orthorhombic SrSb2Te10 (space group C2221, no. 20) was studied in an independent-particle absorption spectrum (r2SCAN, shifted to HSE06's gap), where its IPA birefringence Δn(0) in the static limit equals 0.370, its spread in the absorption edge across light polarizations equals 0.04 eV, its zero-frequency IPA refractive index n(0) equals 4.55, its independent-particle electronic dielectric constant equals 20.73, its theoretical maximum solar cell efficiency for a film 50 nm thick equals 24.7 % and its calculated blueshift of the optical absorption onset from the electronic band gap equals 0.06 eV.
Zr4B2C2O (space group P-3m1) was studied in r²SCAN, where its room-temperature resistivity equals 14 μΩ·cm.
6H-GaP (space group P63mc) was studied in HSE06, where its largest principal value of the lattice thermal conductivity tensor at 300 K (HSE06, phonon BTE) equals 99.32 W/m-K.
Cu16O7 (space group I-43m) was studied in r²SCAN, where its elastic shear modulus equals 9 GPa and its Young's modulus (Y) equals 27 GPa.
orthorhombic Bi2(CO3)F4 (space group Ama2, no. 40) was studied in HSE06 with spin-orbit coupling, where its overall single-axis fraction of the CBM spin texture (HSE06) equals 58 %, its valley splitting at the valence band maximum (HSE06) equals 14 meV and its difference between the minimum direct gap and the fundamental gap (HSE06+SOC) equals 0.04 eV.
Within r2SCAN+rVV10, rhombohedral MoO3 (space group R3c, no. 161) is found to have a bulk modulus B of 42 GPa.
Within Boltzmann equation in PET-MAD, on a structure that the potential relaxed and DFT didn't, orthorhombic Cs2KCdGaSe4 (space group P212121, no. 19) (temperature: 300) is found to have a wave-like tunneling fraction of κL at 300 K from the Boltzmann transport equation with a machine learning potential of 37.78 %, a fraction of the scattering of heat-carrying phonons arising from four-phonon (4ph) processes at 300 K in a Boltzmann transport calculation with a machine learning interatomic potential (MLIP) of 8.5 %, a Λ at κ_cum/κL = 0.5 (MLP-based phonon BTE, 300 K) of 10.7 nm, a lattice thermal conductivity along the a axis at 300 K from the Boltzmann transport equation with a machine learning interatomic potential of 0.34 W/m-K, a κ_lat along the b axis at 300 K from the phonon Boltzmann equation with a machine-learned potential of 0.37 W/m-K and a κL along c at 300 K (MLIP-BTE) of 0.27 W/m-K.
Within PBEsol, hexagonal Li3Pd2Be13 (space group P-6m2, no. 187) is found to have an elastic shear modulus of 82 GPa and a Young's modulus (Y) of 195 GPa.